Crystal; System; Method; Remark; Smallest-magnitude principal value of the ⁹¹Zr hyperfine tensor [MHz]; ⁹¹Zr hyperfine interaction tensor eigenvalue of second-largest magnitude [MHz]; Largest-magnitude principal value of the ⁹¹Zr hyperfine tensor [MHz]
m-zirconium(IV) oxide; germanium incorporated on the zirconium sublattice next to germanium incorporated on the zirconium sublattice, charge -1, spin 1/2, about C1 symmetry, nucleus: Zr with 7 O at 2.05 to 2.27 Å, 3.64 Å from the atom with the most spin; hybrid DFT (HSE06); "this charge is never the stable one; the isotropic part is numerically unsure by about 3 MHz; the isotropic part lacks core polarization"; -4.66; -5.15; -8.53